reaction Ti(CH3)2Cp2(g) + 16 H2(g) → Ti(s) + 12 CH4(g); r2SCAN+rVV10//rev-vdW-DF2 (remark: this method missed its lab check, putting depositions too far uphill); ΔE_rxn (electronic) -12.74 eV; Gibbs reaction energy at 200 °C, all gases at 1 bar each -8.15 eV; Gibbs reaction energy at 300 °C, all gases at 1 bar each -7.69 eV; Gibbs reaction energy at 400 °C, all gases at 1 bar each -7.17 eV
Si on Ga's site with added H near the interface of pseudomorphic Al0.25Ga0.75N on GaN(0001), 3.6 Å inside GaN from interface 1, Al₀.₂₅Ga₀.₇₅N/GaN on the (0001) Ga face; HSE06 (remark: one site in one model; the passivant doesn't stay bonded at the defect; this method missed its lab check); E_t − E_v (+2/0), GaN 2.38 eV
Ru(C₆H₆)(CHD)/O₂/H₂ thermal ALD process for Ru on Ru(101̄1), doses: 10 Pa for 2 s then 100 Pa for 10 s then 100 Pa for 10 s, with 5 s purges, chd: 1,3-cyclohexadiene; a mean-field microkinetic model on optB88-vdW//rev-vdW-DF2 (worse than guessing on published processes) (remark: this model missed its lab check; the model has no sink for the precursor's carbon, so any that stays limits growth; saturation is unsure, as dense layers rebuild the surface; self-limited growth; not yet steady); net number of Ru atoms deposited per unit area per cycle at 100 °C 0.24 atoms/nm²
clean Ir(111) surface, band of the C-H stretch of CH bonded to two C and Pt (2 modes per cell) at the reacting site after the step Pt(MeCp)Me3 → Pt(MeCp)Me2* + Me*, A_cell = 1.0 nm²; PBEsol (remark: other bonds also changed, which the equation doesn't show; the product may have lower forms); mean bond length ⟨r⟩ of the stretching bonds 1.094 Å
amorphous ternary oxide containing indium and gallium in a mole ratio of 3 to 1, O atom (bonded to 3 In; 3.42 Å from the defect) at an O vacancy holding one H (charge +1; as H on metal; the missing O was bonded to 3 In; nearest metals In at 2.2 Å, In at 2.5 Å, In at 2.6 Å, In at 2.8 Å and Ga at 3.0 Å); r2SCAN (remark: such values missed their lab check; a learned potential made the glass); NQCC C_Q for ¹⁷O 4.63 MHz; η (EFG) 0.34
Si2Cl6 adsorbed on Si-terminated PtSi(011) (axes b < a < c) precovered with 5.7 Cl per nm², 1.58 nm² cell; optB88-vdW//rev-vdW-DF2 (remark: the same calculation in rev-vdW-DF2 missed its lab check on clean surfaces; the surface itself rearranges); E_ad (negative = bound) -0.49 eV; adsorption energy difference from the bare surface (positive if weaker) 0.18 eV
bare β-Ga2O3(010), F atom (in F4Mo; bonded to Mo; F-Mo 1.82 Å) of reacted MoF6 (split into F4Mo (on Ga and O) and 2 × F (on Ga)), coverage 0.73 per nm²; r2SCAN on r2SCAN+rVV10 geometries (remark: the surface is metastable, as it has a lower form; other products may be lower; less sure, as electrons probably drifted into a level that the hole pulls down); final-state partial charge on F from Bader analysis, including the charge of the core hole 0.06 e; ΔN_Bader of the adsorbate (core-hole state minus ground state, overestimates charge transfer) 0.48
bare monoclinic ZrO2(-111), surface Zr atom (bonded to 6 O, and to F of the adsorbate; 0.9 Å below the adsorbate-free surface's top heavy atom; one of 3 alike) beside reacted SF4 (split into F3S (on O and Zr) and F (on Zr)), coverage 0.75 per nm²; PBEsol ΔSCF on r2SCAN+rVV10 geometries (remark: its lab check passed, but had no case like this; other products may be lower; less sure for a transition metal in a compound); XPS chemical shift of Zr 3d5/2 from the substrate component 0.09 eV
a Si vacancy near the interface of SiO2 on relaxed Si0.5Ge0.5(001), 1.8 Å into the Si0.5Ge0.5 from interface 2, at a site bonded to 1 Ge + 1 O + 2 Si, Fermi level at the VBM of Si0.5Ge0.5, against Si; r2SCAN (remark: one site in one model; not converged with the cell's size; not checked against measurements); defect formation energy in charge state 0 2.63 eV; defect formation energy in charge state -1 2.64 eV
β-Si3N4(0001) with 6.0 NH2 and 6.0 NH per nm², band of the N-H stretch of hydrogen-bonded NH bonded to two Si (one mode per cell) at the reacting site after the step Ru(dmbd)(CO)3 → Ru(dmbd)(CO)2* + CO (dmbd = 2,3-dimethylbutadiene), 1.5 nm² cell; PBEsol (remark: the product may have lower forms); mean bond length ⟨r⟩ of the stretching bonds 1.025 Å
amorphous GeSe, reaction Ge-Ge + H2S → Ge-SH + H-Ge of one molecule with one Ge-Ge bond, at one 2.6 Å bond picked as typical, with the attacked Ge bonded to 3 Se and 1 Ge, and the leaving Ge to 2 Se and 1 Ge at angles of 94° and 103° to the bond, before the molecule comes; r2SCAN+rVV10 (remark: a learned potential made the glass); q_Bader(attacked Ge) 0.64 e; QTAIM charge of the leaving Ge atom 0.52 e
α-cristobalite SiO2(101) with 4.9 single silanols per nm², Sc atom (bonded to 11 C, and to O of the surface) of intact adsorbed Sc(MeCp)3, coverage 0.61 per nm²; PBEsol ΔSCF on r2SCAN+rVV10 geometries (remark: not checked against measurements; partly dissociated, with a bond stretched by over 18%; less sure for a transition metal in a compound); core-level Sc 2p3/2 binding-energy shift (relative to Sc bonded to 15 C in gaseous Sc(MeCp)3) -0.57 eV
amorphous ternary oxide containing indium and zinc in a mole ratio of 1 to 1, O atom (bonded to 1 In and 2 Zn; 1.90 Å from the defect) at interstitial H (charge +1; as a hydroxyl; nearest metals Zn at 2.3 Å, Zn at 2.3 Å, Zn at 2.6 Å, Zn at 2.9 Å and In at 3.0 Å); HSE06 on r2SCAN geometries (remark: such values missed their lab check; a learned potential made the glass); NQCC C_Q for ¹⁷O 4.43 MHz
aqueous reaction H2O2 + H10O7Si5 (SMILES O[Si]1(O)O[SiH2]O[SiH2]O[SiH2]O[SiH2]O1) → Si(OH)2(OOH)(OSiH2OSiH2OSiH2OSiH2OH), purely implicit solvation in pure water, undissociated molecules at 1 M; LC-ωPBE-D3(BJ)/SMD//B3LYP-D4 (remark: checked against only a few measurements); G(products) − G(reactants) at 25 °C 53.0 kJ/mol
aqueous Sn-O scission with H₂O₂ as the etching species (no O-O cleavage, Sn(OH)-OSnOH cluster for SnO), 3 additional explicit water molecules, 1 M etchant, pathway in which the metal first binds the incoming group; ωB97M-V/SMD//B3LYP-D4 (remark: this method missed its lab check; the metal has fewer neighbors than in many solids, so may react far more easily than its film; the metal may hold too few waters; ωB97M-V's barriers on metals are below measured ones; forms with a further bridge, which can be much lower, were left out); Δ‡G at 25 °C (greatest increase from the reactants or any preceding local minimum) 38.1 kJ/mol; log10 k (Eyring, per bond, k in s⁻¹, 25 °C, 1 M etchant) 6.1
Si(110) covered with hydrogen except at the reacting site, band of the bend of SiH bonded to Ge and two Si (2 modes per cell) beside the reacting site before the step SiHCl3(g) → SiHCl2* + Cl* (at two bonded surface atoms (bare Ge and bare Ge)), A_cell = 1.3 nm²; rev-vdW-DF2; ω_harm (intensity-weighted mean) 594 1/cm
MoClF₃ + HF → MoF₄ + HCl (gas-phase protonolysis); ωB97X-D3(BJ); reacting Mo-Cl bond length in reactant 1 2.24 Å; first-reactant Mayer bond order for the Mo–Cl bond that undergoes reaction 1.10; net charge on the Mo atom in reactant 1 by Hirshfeld partitioning 0.91 e; reacting H-F bond distance in reactant 2 0.93 Å; MBO of the reacting H–F bond in reactant 2 0.97
GaN(101̄0) with one OH on each top Ga and one H on each top N, after 4.1 OH per nm² are replaced by Cl, A = 0.99 nm² per surface cell; r2SCAN+rVV10 (remark: from a provisional projection); arithmetic mean of the Cl-Ga ICOHP over added Cl atoms bonded to 1 Ga -6.90 eV; ICOBI bond index of the Cl–Ga bonds, averaged over added Cl with Ga coordination number 1 0.86
β-PbF₂(111) surface, reaction PbBr* + F* + HBr(g) → PbBr2* + HF(g) at a top Pb atom (originally bonded to 7 F), A = 1.35 nm² per surface cell; RPBE//r2SCAN+rVV10 (remark: not checked against measurements; may include a rearrangement of the surface); ΔE_uptake of the ligand 0.23 eV
fluorinated monoclinic HfO2(001), with 7.6 bridging F per nm², intact adsorbed iPrOH, coverage 0.95 per nm²; r2SCAN on r2SCAN+rVV10 geometries (remark: one of several forms of this termination; the surface is metastable, as it has a lower form); E_vac(with adsorbate) − E_vac(without adsorbate) -0.82 eV
interstitial hydrogen close to the interface between pseudomorphic In₀.₅Ga₀.₅P and GaAs(001), d = 5.3 Å from interface 1 into In₀.₅Ga₀.₅P, 1 P bond(s) for q = +1, 1 Ga bond(s) for q = -1; HSE06 (remark: one site in one model; its depth differs with its charge; this method missed its lab check); effective correlation energy U for defect charge q = 0 -0.72 eV
InN (P63mc) with C on 6.25% of the In sites (2.0×10²¹ cm⁻³), periodic array of neutral dopants, at the undoped r2SCAN lattice, site symmetry m, no spin-orbit coupling; TASK on r2SCAN geometries (remark: the same calculation in HSE06 missed its lab check; the host is distorted throughout the cell); optical bandgap increase with E_F raised rigidly in the undoped host bands to give the same electron count 2.334 eV; rigid-band conductivity effective mass of the pure host at the same free-electron density 0.525 mₑ; ħω_p (unscreened, undoped host in the RBA, equal electron density) 2.30 eV
Zr-doped α-Ga₂O₃ (space group R-3c), 1.56% Zr on the Ga sublattice, 6.5×10²⁰ cm⁻³, neutral dopants in a periodic supercell, undoped r2SCAN lattice parameters, without SOC; LAK on r2SCAN geometries (remark: not checked against measurements); Fermi level relative to the conduction band minimum in the rigid-band model of the undoped host with the same number of electrons 0.864 eV; N(E_F) of the undoped host with rigid bands filled to the same electron concentration 1.3e+21 per eV per cm³
the intermediate in the aqueous oxidation of the Si-H bond of SiH(SiH3)(OH)-H (a cluster model of silicon) by HO2⁻, 3 further explicit waters, etchant at 1 mol/L, multistep oxidation; at this point: adduct; ωB97M-V/SMD//B3LYP-D4; WBI(Si–H_leaving) 0.86; IAO net charge q(Si) of the central atom 0.87 e; IAO partial charge of the leaving hydrogen atom -0.21 e
VSi₂ (P6₂22), Sᵢ diffusion, kick-out of Si by S, rate-limiting saddle for 3D diffusion, S coordinated by 2 V + 3 Si; r2SCAN; minimum S-V distance 2.03 Å; minimum S-Si distance 2.06 Å; separation of the sulfur atom from the closest ideal S-neighboring vanadium lattice site 1.49 Å; sulfur hopping distance 1.19 Å
P substituting for Ru at the Σ3 (112)[1-10] symmetric tilt grain boundary in CsCl-type RuAl, substituting on the most open Ru site, one solute atom per 0.87 nm²; r2SCAN (remark: not checked against measurements; the host has moments that may be an artifact); segregation energy E_seg (zero: solute substituting in bulk RuAl, negative: bound) -0.30 eV
SiHCl₃* → SiCl₃* + H* on Si-terminated C54-TiSi₂(111) with preadsorbed C₆H₆ at 1.7 nm⁻², lateral cell area: 1.82 nm²; harmonic transition-state theory on rev-vdW-DF2 (remark: this method missed its lab check on clean surfaces' barriers; an adsorbed state may be short-lived; no saddle, as the path falls straight to the products; may be too fast, as any rise to the separated fragments isn't counted); lg(k_fwd/s⁻¹) at 200 °C 12.5; lg(k_fwd/s⁻¹) at 300 °C 12.4; lg(k_fwd/s⁻¹) at 400 °C 12.4
SiH₃N(CH₃)₂* dissociation to SiH₂N(CH₃)₂* + H* on the (112) face of Si-terminated tetragonal MoSi₂ carrying 4.0 N(CH₃)₂ per nm², lateral cell area: 1.24 nm²; RPBE//rev-vdW-DF2 (remark: the surface itself rearranges; it binds differently on the clean surface); difference in gas-referenced transition-state energy between the covered and clean surfaces (covered − clean) 2.30 eV
amorphous indium gallium zinc oxide with an atomic ratio of In:Ga:Zn = 4:1:1, O atom (bonded to 1 In, 1 Ga and 1 Zn; to 2 In and 1 Ga without the defect; 4.00 Å from the defect) at an O vacancy with one H 3.6 Å away (charge -1; as H on metal; the missing O was bonded to 2 In, 1 Ga and 1 Zn; the metals nearest to the vacant site are Zn at 1.8 Å, In at 1.8 Å, Zn at 2.5 Å, In at 2.7 Å and In at 3.5 Å); LAK on r2SCAN geometries (remark: such values missed their lab check; a learned potential made the glass; it may ionize in a larger cell; metals trap two of the electrons, and in HSE06 such forms are almost never as stable as charge +1); NQCC C_Q for ¹⁷O 4.61 MHz
GaSb (F4̄3m), [111] tensile deformation with full transverse and shear relaxation; RPBE (remark: not checked against measurements; in r2SCAN an instability sets in before the peak); engineering strain corresponding to the ideal tensile strength 15 %
Na/Nb co-doped SrTiO₃ perovskite (1 Na replacing Sr and 1 Nb replacing Ti per 8 f.u.), single SQS, relaxed to zero stress; HSE06 on r2SCAN+rVV10 geometries (remark: not checked against measurements); energy with respect to 0.875 SrTiO₃ + 0.125 NaNbO₃ in their perovskite phases 29.8 meV per formula unit
ZrSiO4 (I41/amd), vanadium (V, which isn't a vacancy) on Si's site; r2SCAN with HSE06 band edges (remark: less sure for a partly filled d or f shell; the host's gap may be too narrow; this method missed its lab check); (0/+1) level relative to the valence band maximum 3.56 eV; (0/+1) level's depth below the conduction band minimum 2.89 eV; (−1/0) level relative to the valence band maximum 4.35 eV; (−1/0) level's depth below the conduction band minimum 2.10 eV